According to r2SCAN meta-GGA, the Ta_Ru-O_i pair in ruthenium metal [P6$_3$/mmc, hexagonal] (supercell of 96 sites, pair distance 3.13 Å, 2 shared host neighbours, O with 4 neighbouring Ru) (remark: not checked against measurements; may not be converged with the k-mesh) has a binding energy E$_b$ (positive values indicate an attractive interaction) of -0.023 eV.
At the PBEsol on rescaled r2SCAN geometries level, off-center O_Ir paired with off-center S_Ir in iridium [Fm$\bar{3}$m, cubic] (108-site cell, pair separation 3.86 Å (lattice sites 3.85 Å apart), no host neighbours in common, CN(O–Ir) = 3, CN(S–Ir) = 4) (remark: the same calculation in r2SCAN missed its lab check on indium's pairs in Cu and Ag; may include binding to the vacancies beside the guests) shows a binding energy E$_b$ (positive values indicate an attractive interaction) of 0.118 eV.
According to RPBE on rescaled r2SCAN geometries, the Mn_Mo-H_i pair in molybdenum [Im$\bar{3}$m, cubic] (108-site supercell, pair separation 3.62 Å, 1 common host neighbor, H coordinated by 4 Mo) (remark: not checked against measurements; the functionals find different magnetic states) has a binding energy E$_b$ (positive values indicate an attractive interaction) of 0.028 eV.
At the RPBE on rescaled r2SCAN geometries level, the pair of substitutional Ge on the Si site and off-centre substitutional O on the Ni site in nickel monosilicide [Pnma, orthorhombic] (MnP-type, 96-site supercell, pair separation 2.95 Å, lattice-site separation 2.26 Å, no common host neighbors, O coordinated by 3 Si) (remark: not checked against measurements; may include binding to the vacancy beside O) shows a binding energy E$_b$ (positive values indicate an attractive interaction) of 0.278 eV.